Simulation summary

Crystal, Symmetry, Case, Theory, Remark, Result
Ca2Mg3Y, P4/mmm, -, r2SCAN, -, unit-cell parameter a 3.911 Å; cell length c 11.78 Å; mass per unit volume 2.230 g/cm^3; average nearest-neighbor distance 3.374 Å; shortest interatomic distance 3.321 Å
ZnCd₃O₄, Pmn2₁, "Hg-for-Zn substitution, 1-in-4 replacement", PBEsol, -, unit-cell parameter a 7.078 Å; unit-cell parameter b 6.141 Å; cell length c 5.612 Å; mean distance between the dopant and its 4 nearest neighbours 2.241 Å; volume change per atom 2.458 %
Al₆Au₃Co, P3m1, "Cu-for-Au substitution (next to 7 Al), 1-in-12 replacement", r2SCAN, -, unit-cell parameter a 4.228 Å; cell length c 10.39 Å; mean distance between the dopant and its 7 nearest neighbours 2.533 Å; volume change per atom -1.144 %
Pd5SnSi, P4/mmm, "Ge substituting for Si, 1 in 4", r2SCAN, -, unit-cell parameter a 3.985 Å; cell length c 6.948 Å; mean distance between the dopant and its 8 nearest neighbours 2.485 Å; volume change per atom 0.724 %
germanium dioxide (GeO₂), I-4, "P-for-O substitution (site 2 of 2), 1-in-24 replacement", r2SCAN, -, unit-cell parameter a 9.052 Å; cell length c 5.081 Å; mean distance between the dopant and its 2 nearest neighbours 2.288 Å; volume change per atom 1.246 %
In₈N₃As₅, I-4m2, "Te-for-As substitution (site 2 of 2), 1-in-10 replacement", r2SCAN, -, unit-cell parameter a 8.123 Å; cell length c 11.38 Å; mean distance between the dopant and its 4 nearest neighbours 2.784 Å; volume change per atom 1.854 %
In2GaAl2As5, Imm2, -, HSE06, -, unit-cell parameter a 4.132 Å; unit-cell parameter b 4.135 Å; cell length c 29.28 Å; mass per unit volume 4.833 g/cm^3; average nearest-neighbor distance 2.505 Å; shortest interatomic distance 2.473 Å
IrCoNi2Al4, I4mm, -, r2SCAN, -, unit-cell parameter a 4.003 Å; cell length c 12.14 Å
La6NO5, C2/m, "Sr substituting for La (site 1 of 2), 1 in 18", r2SCAN, -, unit-cell parameter a 6.334 Å; unit-cell parameter b 10.97 Å; cell length c 6.340 Å; mean distance between the dopant and its 6 nearest neighbours 2.579 Å; volume change per atom 0.007 %
AlAg₂Te₃, Cc, -, PBEsol, -, unit-cell parameter a 7.621 Å; unit-cell parameter b 13.27 Å; cell length c 7.503 Å
CrLiCs₂Br₆, P-3m1, -, r2SCAN, -, unit-cell parameter a 7.578 Å; cell length c 6.404 Å; mass per unit volume 4.192 g/cm^3; average nearest-neighbor distance 2.798 Å; shortest interatomic distance 2.529 Å
Ir₂La₅O₁₂, C2/m, -, r2SCAN, -, unit-cell parameter a 12.88 Å; unit-cell parameter b 6.213 Å; cell length c 7.654 Å
ZnPt₂Si₂, C2/m, "Ge-for-Si substitution, 8.33% Ge doping", r2SCAN, -, unit-cell parameter a 5.497 Å; unit-cell parameter b 6.851 Å; cell length c 4.515 Å; mean distance between the dopant and its 7 nearest neighbours 2.594 Å; volume change per atom 0.659 %
GaAgOS, P2₁/c, -, r2SCAN, -, unit-cell parameter a 9.352 Å; unit-cell parameter b 5.387 Å; cell length c 5.930 Å; mass per unit volume 5.101 g/cm^3; average nearest-neighbor distance 2.096 Å; interaxial angle β in the conventional cell 100.5 degrees
Ga4Al4N7P, Cm, -, r2SCAN, -, unit-cell parameter a 21.73 Å; unit-cell parameter b 3.230 Å; cell length c 5.600 Å
ReW₃Se₄Te₄, Imm2, "As-for-Se substitution (next to 3 W), 12.5% As doping", rVV10, -, unit-cell parameter a 3.473 Å; unit-cell parameter b 27.23 Å; cell length c 6.035 Å; mean distance between the dopant and its 3 nearest neighbours 2.588 Å; volume change per atom -1.364 %
ZnCd₂MgO₄, Cm, "N-for-O substitution (site 6 of 8), 6.25% N doping", r2SCAN, -, unit-cell parameter a 12.52 Å; unit-cell parameter b 3.417 Å; cell length c 11.94 Å; mean distance between the dopant and its 4 nearest neighbours 2.085 Å; volume change per atom 0.348 %
NaTlO2, I41/amd, "Zn substituting for Na, 1 in 8", r2SCAN, -, unit-cell parameter a 4.722 Å; cell length c 9.545 Å; mean distance between the dopant and its 6 nearest neighbours 2.265 Å; volume change per atom -0.887 %
PdMnO₄, C2/m, -, r2SCAN+rVV10, not the ground state, unit-cell parameter a 10.03 Å; unit-cell parameter b 2.933 Å; cell length c 5.122 Å; mass per unit volume 5.761 g/cm^3; average nearest-neighbor distance 1.921 Å; interaxial angle β in the conventional cell 120.4 degrees
AlGaSb₂, R3m, "Sn-for-Ga substitution (site 2 of 2), 1-in-8 replacement", r2SCAN, -, unit-cell parameter a 4.394 Å; cell length c 42.80 Å; mean distance between the dopant and its 4 nearest neighbours 2.835 Å; volume change per atom 2.270 %
Ni₂Ir, I4/mmm, -, PBEsol, -, unit-cell parameter a 2.608 Å; cell length c 10.33 Å
NiGaF6, R-3, -, r2SCAN, -, unit-cell parameter a 4.910 Å; cell length c 13.06 Å; mass per unit volume 4.427 g/cm^3; average nearest-neighbor distance 1.892 Å; shortest interatomic distance 1.891 Å
Na₂PSe₃, Cmce, "Si-for-P substitution, 1-in-4 replacement", PBEsol, -, unit-cell parameter a 11.68 Å; unit-cell parameter b 13.25 Å; cell length c 7.906 Å; mean distance between the dopant and its 4 nearest neighbours 2.262 Å; volume change per atom 0.243 %
B2 YIn, Pm-3m, "Zr substituting for Y, 1 in 16", r2SCAN, -, unit-cell parameter a 3.740 Å; mean distance between the dopant and its 8 nearest neighbours 3.192 Å; volume change per atom -1.133 %
Cd5SSe2Te2, Cm, -, HSE06, -, unit-cell parameter a 14.66 Å; unit-cell parameter b 4.433 Å; cell length c 10.85 Å; mass per unit volume 5.467 g/cm^3; average nearest-neighbor distance 2.656 Å; interaxial angle β in the conventional cell 119.7 degrees
Bi₅HfLa₃, P6₃/mcm, "Zr-for-La substitution, 1-in-12 replacement", r2SCAN, -, unit-cell parameter a 9.820 Å; cell length c 6.527 Å; mean distance between the dopant and its 9 nearest neighbours 3.332 Å; volume change per atom -1.587 %
InNiRuZr, F-43m, -, r2SCAN, -, unit-cell parameter a 6.382 Å; mass per unit volume 9.348 g/cm^3; average nearest-neighbor distance 2.763 Å; shortest interatomic distance 2.763 Å
C15 Laves phase V₂Ta, -, "In-for-vanadium substitution, 1-in-16 replacement", r2SCAN, -, unit-cell parameter a 7.154 Å; mean distance between the dopant and its 6 nearest neighbours 2.640 Å; volume change per atom 2.186 %
Ni₂Pd₄Ge₂Si, Amm2, "Zn-for-Pd substitution (site 1 of 3), 1-in-16 replacement", r2SCAN, -, unit-cell parameter a 3.503 Å; unit-cell parameter b 10.97 Å; cell length c 6.386 Å; mean distance between the dopant and its 11 nearest neighbours 2.698 Å; volume change per atom 0.097 %
ScIr2In, P4/mmm, -, r2SCAN, -, unit-cell parameter a 4.355 Å; cell length c 3.481 Å
pyrite-type lead dioxide, -, "Se-for-Pb substitution, 1-in-8 replacement", r2SCAN, -, unit-cell parameter a 5.351 Å; mean distance between the dopant and its 6 nearest neighbours 1.864 Å; volume change per atom -1.055 %
Cd₇S₃SeTe₃, Cm, "Bi-for-Te substitution (site 1 of 3), 1-in-9 replacement", r2SCAN, -, unit-cell parameter a 7.571 Å; unit-cell parameter b 4.371 Å; cell length c 25.46 Å; mean distance between the dopant and its 4 nearest neighbours 2.824 Å; volume change per atom 0.214 %